Computed values

Li2CuP [P63/mmc] was studied in HSE06, where its volumetric mass density equals 3.33 g/cm^3 and its ΔE vs. competing phases equals -83 meV/atom.
rubidium hexafluorohafnate (Rb2HfF6) [P-3m1] was studied in PBE, where its volumetric mass density equals 4.59 g/cm^3, its ΔE vs. competing phases equals -26 meV/atom and its energy of cohesion equals 5.08 eV atom⁻¹.
Within r²SCAN+D4, octasulfur monoxide (S8O) [P-1] is found to have an E_form of -0.1 eV atom⁻¹.
Ag3AsCl6 [C2/m] was studied in r2SCAN, where its E_form equals -0.7 eV atom⁻¹.
AuBr6CuNa2 [P1] was studied in HSE06, where its calculated E_g (direct) equals 1.14 eV.
Mn2OSe [P-4m2] was studied in r2SCAN, where its volumetric mass density equals 4.96 g/cm^3 and its energy of cohesion equals 4.33 eV atom⁻¹.
ordered MnSb0.75As0.25 [P-6m2] was studied in r2SCAN, where its V/N equals 21 A^3/atom.
Within PBE, Heusler AlNbNi2 is found to have an E_form of -0.4 eV atom⁻¹.
Within r2SCAN, Cs2HgSn [Cmme] is found to have a magnetization M of 0.0 Bohr magnetons per atom.
Within r2SCAN, Pd3RbTl [R-3m] is found to have a magnetization M of 0.0 Bohr magnetons per atom.
BeEuO5Sb [C2/c] was studied in r2SCAN, where its volumetric mass density equals 6.48 g/cm^3 and its energy of cohesion equals 5.27 eV atom⁻¹.
Al2CuHf5 [I4/mcm] was studied in r2SCAN, where its E_form equals -0.2 eV atom⁻¹.
Within r²SCAN+rVV10, Cs2PdBr4 [I4/mmm] (no spin) is found to have a calculated bandgap of 1.7 eV.
BeN2U [P4/mmm] was studied in r2SCAN, where its V/N equals 10 A^3/atom.
Within r2SCAN, BLaN [Cmcm] is found to have a volumetric mass density of 6.33 g/cm^3, a ΔE vs. competing phases of 65 meV/atom, an energy of cohesion of 6.19 eV atom⁻¹ and a DOS(E_F) of 0.27 per eV per atom.
sodium diselenide (Na2Se2) [P63/mmc] was studied in HSE06, where its calculated E_g (direct) equals 1.42 eV.
Within r2SCAN, Al2MgO6Ti [R3] is found to have a shear modulus of 124.7 GPa and a Young's modulus of 315 GPa.
BeNTh [Cmcm] was studied in r2SCAN, where its magnetization M equals 0.0 Bohr magnetons per atom.
Within HSE06, ordered Sc0.25Al0.75N [Pm] is found to have a calculated E_g (direct) of 5.07 eV.
ordered AuI0.5Br0.5 [Cmme] was studied in r²SCAN+rVV10, where its E_form equals -0.1 eV atom⁻¹.
La2CrTcO8 [P-1] (transition: Néel) was studied in r²SCAN linear response, where its Weiss temperature from linear-response exchange parameters equals -144 K, its width of the magnon spectrum calculated by linear response equals 26 meV and its magnon velocity v_m calculated by the linear-response method equals 15.5 km s⁻¹.
WReB [Fmmm] was studied in r2SCAN, where its bulk modulus equals 374 GPa.
CsSnBr3 [P4/mbm] was studied in r²SCAN+rVV10, where its magnetization M equals 0.0 Bohr magnetons per atom.
Os2Ta3Y [P4/mmm] was studied in r2SCAN, where its V/N equals 18 A^3/atom.